DFT results

HfSn2 (Fddd), (311) surface
functional: r2SCAN meta-GGA
remark: on (311), with the saddle 0.09 eV below the gas
barrier to splitting gaseous H2 in r2SCAN: 0 eV

NiCu5SnGe (Pm), (010) surface
functional: r2SCAN meta-GGA
remark: on the NiCu2Sn side of (010), nearest to Ni
barrier to splitting gaseous H2 in r2SCAN: 0.09 eV

LiIrGa2 (Fm-3m), (110) surface
functional: r2SCAN meta-GGA
remark: on (110), nearest to Ir
barrier to splitting gaseous H2 in r2SCAN: 0.14 eV
energy of H2's fragments side by side in r2SCAN: -0.59 eV

SrLaSiO3N (Pnma, no. 62), (001)-oriented surface
functional: r2SCAN meta-GGA
remark: on (001), next to La, N and Sr
barrier to splitting gaseous H2 in r2SCAN: 0.11 eV
barrier to splitting adsorbed H2 in r2SCAN: 0.19 eV
transition-state energy for splitting H2 in r2SCAN: 0.11 eV
energy of H2's fragments side by side in r2SCAN: -0.18 eV

Pb6Sc7Hf8N12 (P-3m1, no. 164), (0001)-oriented surface
functional: r2SCAN meta-GGA
remark: on the second side of (0001), next to Pb
barrier to splitting gaseous H2 in r2SCAN: 2.13 eV
energy of H2's fragments side by side in r2SCAN: 1.91 eV
transition-state energy for splitting H2 in r2SCAN: 2.13 eV

Rh5In4Al (P2/m), (001) surface
functional: r2SCAN meta-GGA
remark: on the first side of (001), nearest to Rh
barrier to splitting gaseous H2 in r2SCAN: 0.1 eV

Th6Zn3Ga2Al2Si7 (P3m1, no. 156), (0001)-oriented surface
functional: r2SCAN meta-GGA
remark: on the second side of (0001), next to Ga and Si
barrier to splitting gaseous H2 in r2SCAN: 1.33 eV
transition-state energy for splitting H2 in r2SCAN: 1.33 eV
energy of H2's fragments side by side in r2SCAN: 0.27 eV

Ni4Ga3Sb (Im-3m, no. 229), (110)-oriented surface
functional: r2SCAN meta-GGA
remark: on the NiGa side of (110), next to Ni
barrier to splitting gaseous H2 in r2SCAN: 0.35 eV
transition-state energy for splitting H2 in r2SCAN: 0.35 eV

Ba2YCu4O8 (Cmmm, no. 65), (010)-oriented surface
functional: r2SCAN meta-GGA
remark: on the CuO2 side of (010), next to Cu and O
barrier to splitting gaseous H2 in r2SCAN: 0.51 eV
transition-state energy for splitting H2 in r2SCAN: 0.51 eV
energy of H2's fragments side by side in r2SCAN: 0.03 eV

Ba3OTe2 (Pnma), (001) surface
functional: r2SCAN meta-GGA
remark: on (001), next to Ba and O
barrier to splitting gaseous H2 in r2SCAN: 0.17 eV
barrier to splitting adsorbed H2 in r2SCAN: 0.26 eV
transition-state energy for splitting H2 in r2SCAN: 0.17 eV
energy of H2's fragments side by side in r2SCAN: 0.06 eV

MnP-type RuAs, (011)-oriented surface
functional: r2SCAN meta-GGA
remark: on (011), with the saddle 0.35 eV below the gas
barrier to splitting gaseous H2 in r2SCAN: 0 eV

Ba3LaCu4OSe4F3 (P-1, no. 2), (1-22)-oriented surface
functional: r2SCAN meta-GGA
remark: on (1−22), next to Ba and O
barrier to splitting gaseous H2 in r2SCAN: 0.36 eV
barrier to splitting adsorbed H2 in r2SCAN: 0.48 eV
transition-state energy for splitting H2 in r2SCAN: 0.36 eV
energy of H2's fragments side by side in r2SCAN: 0.12 eV

Sc5Tl2B8 (R-3m, no. 166), (0001)-oriented surface
functional: r2SCAN meta-GGA
remark: on (0001), next to Tl
barrier to splitting gaseous H2 in r2SCAN: 1.59 eV
transition-state energy for splitting H2 in r2SCAN: 1.59 eV
energy of H2's fragments side by side in r2SCAN: 1.04 eV

RhPdCu3Be5 (R3m, no. 160), (11-20)-oriented surface
functional: r2SCAN meta-GGA
remark: on (11−20), with the saddle 0.51 eV below the gas
barrier to splitting gaseous H2 in r2SCAN: 0 eV

Mg3N2 (Ia-3), (111) surface
functional: r2SCAN meta-GGA
remark: on (111), next to Mg and N
barrier to splitting gaseous H2 in r2SCAN: 0.15 eV
barrier to splitting adsorbed H2 in r2SCAN: 0.22 eV
transition-state energy for splitting H2 in r2SCAN: 0.15 eV
energy of H2's fragments side by side in r2SCAN: -1.10 eV

Ba2NbO4 (I4/mmm, no. 139), (001)-oriented surface
functional: r2SCAN meta-GGA
remark: on (001), next to Ba and O
barrier to splitting gaseous H2 in r2SCAN: 0.25 eV
transition-state energy for splitting H2 in r2SCAN: 0.25 eV
energy of H2's fragments side by side in r2SCAN: 0.20 eV

La6GaTe5 (P-3m1, no. 164), (01-14)-oriented surface
functional: the study of a molecule's splitting in DFT (r2SCAN, on a path from the gas that only a learned potential relaxed)
remark: on (01−14)
barrier to splitting gaseous H2 in r2SCAN: 0 eV

Hf5Ru8In5 (Cmmm, no. 65), (100)-oriented surface
functional: r2SCAN meta-GGA
remark: on (100), next to In
barrier to splitting gaseous H2 in r2SCAN: 1.13 eV
transition-state energy for splitting H2 in r2SCAN: 1.13 eV
energy of H2's fragments side by side in r2SCAN: 0.52 eV

W6TeI10 (R32, no. 155), (01-12)-oriented surface
functional: r2SCAN meta-GGA
remark: on the first side of (01−12), next to Te and W
barrier to splitting gaseous H2 in r2SCAN: 2.79 eV
barrier to splitting adsorbed H2 in r2SCAN: 3.21 eV
transition-state energy for splitting H2 in r2SCAN: 2.79 eV

FeCoSi2 (P21, no. 4), (100)-oriented surface
functional: r2SCAN meta-GGA
remark: on (100), with the saddle 0.55 eV below the gas
barrier to splitting gaseous H2 in r2SCAN: 0 eV

Nb24As17S10 (Cm, no. 8), (001)-oriented surface
functional: r2SCAN meta-GGA
remark: on (001), next to S
barrier to splitting gaseous H2 in r2SCAN: 2.21 eV
energy of H2's fragments side by side in r2SCAN: 1.74 eV
transition-state energy for splitting H2 in r2SCAN: 2.21 eV

Mg2Ti7O2N7 (I4/mmm), (001) surface
functional: r2SCAN meta-GGA
remark: on the TiN side of (001), next to N and Ti
barrier to splitting gaseous H2 in r2SCAN: 0.81 eV
barrier to splitting adsorbed H2 in r2SCAN: 0.92 eV
transition-state energy for splitting H2 in r2SCAN: 0.81 eV
energy of H2's fragments side by side in r2SCAN: 0.76 eV

IrSiTe (Pbca), (001) surface
functional: r2SCAN meta-GGA
remark: on (001), nearest to Ir
barrier to splitting gaseous H2 in r2SCAN: 0.01 eV
transition-state energy for splitting H2 in r2SCAN: 0.01 eV

La2Al3Si3 (P3m1, no. 156), (0001)-oriented surface
functional: r2SCAN meta-GGA
remark: on the first side of (0001), next to Al and Si
barrier to splitting gaseous H2 in r2SCAN: 0.75 eV
transition-state energy for splitting H2 in r2SCAN: 0.75 eV
energy of H2's fragments side by side in r2SCAN: 0.06 eV